{"compound": "amorphous In-Ga-Zn oxide (In:Ga:Zn = 4:1:1)", "system": "In atom (neighbours O at 2.11, 2.15, 2.17, 2.21 and 2.27 Å; nearest metal Ga at 3.29 Å; 2.17 Å from the defect) at an O vacancy (charge +2; the missing O was bonded to 3 In and 1 Ga; nearest metals In at 2.2 Å, Ga at 2.2 Å, In at 2.4 Å, In at 2.7 Å and Zn at 3.0 Å)", "method": "HSE06 ΔSCF on r2SCAN geometries", "remark": "not checked against measurements; a learned potential made the glass; includes a lasting rearrangement of the glass; without the cell's charged background, about 0.2 eV higher per unit of positive charge", "core-level In 3d binding-energy shift (relative to its element's mean in the defect-free film) [eV]": 0.76}
{"compound": "amorphous-phase InGaZnO₄", "system": "In atom (with a share of the trapped electrons; neighbours O at 2.12, 2.14 and 2.17 Å; nearest metal Zn at 2.62 Å; 2.55 Å from the defect) at interstitial H (charge -1; as a hydroxyl; nearest metals In at 2.6 Å, Zn at 2.6 Å, Ga at 2.7 Å, Ga at 2.8 Å and In at 3.0 Å)", "method": "LAK ΔSCF on r2SCAN geometries", "remark": "not checked against measurements; a learned potential made the glass; metals trap two of the electrons, and in HSE06 such forms are almost never as stable as charge +1; includes a lasting rearrangement of the glass; without the cell's charged background, about 0.2 eV higher per unit of positive charge", "core-level In 3d binding-energy shift (relative to its element's mean in the defect-free film) [eV]": -0.31}
{"compound": "a-InGaZnO (In:Ga:Zn = 5:1:3)", "system": "In atom (neighbours O at 2.20, 2.23, 2.23, 2.25, 2.30 and 2.44 Å; H at 1.88 Å; nearest metal Zn at 3.08 Å; 1.88 Å from the defect) at interstitial H (charge -1; as H on metal; nearest metals In at 1.9 Å, In at 1.9 Å, In at 2.5 Å, In at 2.8 Å and Zn at 3.3 Å)", "method": "r2SCAN ΔSCF", "remark": "not checked against measurements; a learned potential made the glass; usually not the lowest form at this charge; without the cell's charged background, about 0.2 eV higher per unit of positive charge", "core-level In 3d binding-energy shift (relative to its element's mean in the defect-free film) [eV]": -0.18}
{"compound": "amorphous indium-zinc oxide (2:1 In:Zn)", "system": "In atom (neighbours O at 2.06, 2.15, 2.17, 2.37 and 2.44 Å; H at 1.81 Å; nearest metal Zn at 3.13 Å; 1.81 Å from the defect) at an O vacancy holding two H (charge 0; as two H on metals; the missing O was bonded to 4 In; nearest metals In at 2.1 Å, In at 2.2 Å, In at 2.7 Å, In at 3.0 Å and In at 3.5 Å)", "method": "LAK ΔSCF on r2SCAN geometries", "remark": "not checked against measurements; a learned potential made the glass; the structure isn't a minimum in HSE06", "core-level In 3d binding-energy shift (relative to its element's mean in the defect-free film) [eV]": -0.46}
{"compound": "a-InGaZnO (In:Ga:Zn = 2:1:1)", "system": "In atom (with a share of the trapped electrons; neighbours O at 2.12, 2.15, 2.18 and 2.29 Å; nearest metal Ga at 2.66 Å; 1.68 Å from the defect) at an O vacancy holding one H (charge -1; as H on metal; the missing O was bonded to 3 In and 1 Zn; nearest metals Ga at 1.6 Å, In at 1.7 Å, In at 2.4 Å, Zn at 3.0 Å and In at 3.6 Å)", "method": "LAK ΔSCF on r2SCAN geometries", "remark": "not checked against measurements; a learned potential made the glass; metals trap two of the electrons, and in HSE06 such forms are almost never as stable as charge +1; without the cell's charged background, about 0.2 eV higher per unit of positive charge", "core-level In 3d binding-energy shift (relative to its element's mean in the defect-free film) [eV]": -0.51}
{"compound": "zinc blende InP", "system": "In vacancy (VIn), charge -3, atom: In with 4 P at 2.52 to 2.60 Å, 4.0 Å from the defect", "method": "r2SCAN ΔSCF", "remark": "such values missed their lab check, which had only other elements; one k-point can split like atoms by about 0.3 eV", "core-level In 3d binding-energy shift (relative to the perfect crystal) [eV]": -0.86, "initial-state part of the In 3d shift (relative to the perfect crystal) [eV]": -0.85, "final-state (screening) part of the In 3d shift (relative to the perfect crystal) [eV]": -0.01}
{"compound": "cubic In₂O₃", "system": "O–Ga complex (Oᵢ–Ga_In), charge +2, on the In site with 6 O at 2.13 to 2.23 Å, atom: In with 6 O at 2.10 to 2.59 Å, 3.5 Å from the defect", "method": "HSE06 ΔSCF on r2SCAN geometries", "remark": "such values missed their lab check, which had only other elements", "core-level In 3d binding-energy shift (relative to the same site in the perfect crystal) [eV]": 0.99, "core-level In 3d binding-energy shift (relative to the mean over In's sites in the perfect crystal) [eV]": 1.00}
{"compound": "all-amorphous HfO₂-on-InGaZnO₄ stack", "system": "In atom (bonded to 5 O at 2.07 to 2.21 Å; 2.6 Å from the defect's centre; 4.5 Å into the amorphous InGaZnO4 from the interface) at an O vacancy (charge +2; 5.2 Å into the amorphous InGaZnO4 from the interface) in a stack", "method": "HSE06 ΔSCF", "remark": "atoms' shifts narrowly missed their lab check; one small model of the interface; includes a wider rearrangement of the stack; atoms move off their sites", "core-level In 3d binding-energy shift (relative to the mean line inside the amorphous InGaZnO4 without the defect) [eV]": 0.32}